Computed values

beta′-Mg₉Si₅; r2SCAN meta-GGA; u_rms,∥c(Mg, 298 K): 0.113 angstrom; √⟨u_⊥c²⟩ of Mg at 298 K: 0.104 angstrom; u_rms,∥c(Si, 298 K): 0.114 angstrom; √⟨u_⊥c²⟩ of Si at 298 K: 0.089 angstrom